Simulation summary

DFT (r2SCAN) run on Zr2TaC3 in I4/mmm finished: volume = 12.3 Å³/atom